crystal & symmetry & theory & remark & energy of mixing from Nb4PdIn and Hf4PdIn in the Cmmm structure [meV/atom] \\
\hline
HfNb$_3$PdIn & P1 & PET-OMat-S (machine-learned potential) & doubtful: the cell and its end members may not have kept one structure & 30.57 \\